triclinic HfZrTiTe$_{3}$S$_{3}$ (#1)
functional: PET-OMat-S (machine-learned potential)
remark: doubtful: it includes the strain energy of another functional's geometry
enthalpy of mixing ΔH$_{mix}$ from the P312 end members HfZrTiS$_{6}$ and HfZrTiTe$_{6}$: -0.258 meV per atom